{"compound": "La2Ru4ZnGe3", "space_group": "P-4m2", "method": "HSE12s+SOC", "calculated band gap [eV]": 0.0}
{"compound": "Zr4Ta4SiGe3", "space_group": "Amm2", "method": "r2SCAN meta-GGA", "energy of formation [eV per atom]": -0.7}